Calculated properties

Calculations on Pd3Pt3Ge8 [Pm] (Pm order with 75% unlike pairs) with TM (remark: doubtful: it includes the strain energy of another functional's geometry) yield an energy measured from that of the P2/m ordering with an unlike-pair fraction of 100% of -2.187 meV atom⁻¹.